Calculated properties

With HSE06 hybrid DFT, we obtain for the (11-20) facet of Zn2MgSrSi2 (space group P-3m1, no. 164) (slab thickness = 4.2 Å) a computed electronic band gap of 0.5 eV.
With GW (G₀W₀@PBE), we obtain for Zn4STeSe2 (space group Pm, no. 6) a computed electronic band gap of 1.8 eV.
Calculations on the (110) facet of PtRh2Sc3 (space group P4/mmm, no. 123) (slab thickness = 9.1 Å) with r2SCAN meta-GGA yield a computed electronic band gap of 0.0 eV.
With SG4, we obtain for the (010) facet of Sn2SrCs2Se4 (space group C2/m, no. 12) (slab thickness = 8.5 Å) (remark: doubtful: the cells may differ in a second way, such as a distortion that only some of them made, so their differences needn't come from the stated change) a computed electronic band gap of 1.3 eV.
Calculations on the (100) facet of ordered In0.6Ga0.4P (space group C2, no. 5) (slab thickness = 18.0 Å) with r2SCAN meta-GGA yield a computed electronic band gap of 1.4 eV.
Calculations on Au2VNb2 (space group I4/mmm, no. 139) with HSE06 hybrid DFT yield a computed electronic band gap of 0.0 eV.
With HISS, we obtain for the (001) facet of MoRh2O6 (space group P42/mnm, no. 136) (slab thickness = 4.5 Å) (remark: doubtful) a computed electronic band gap of 2.1 eV.
Calculations on the (101) surface of CuSO4 (space group P-42c) (3.9 Å film) with DFT (PBEsol) yield a computed electronic band gap of 0.2 eV.
Calculations on Fe6GaGe (space group Fm-3m) with r2SCAN-L yield a computed electronic band gap of 0.0 eV.
With LAK, we obtain for Cs2MgSnTe4 (space group I-42m) a computed electronic band gap of 1.7 eV.
Calculations on a nanosheet of ordered Ge0.4Si0.6C (space group Imm2, no. 44) (number of layers: 1) with HSE06 hybrid DFT yield a computed electronic band gap of 0.0 eV.
Calculations on the (11-20) facet of Zn3Mg2Se4Te (space group R3m, no. 160) (slab thickness = 4.1 Å) with HSEsol+SOC yield a computed electronic band gap of 3.4 eV.